Computed values

DFT (LDA) predicts that Ag2CdGeSeS3 (Cm) (remark: doubtful: it includes the strain energy of another functional's geometry) has an excess enthalpy over a mechanical mixture of I-42m Ag2CdGeS4 and I-42m Ag2CdGeSe4 of 1.623 meV per atom.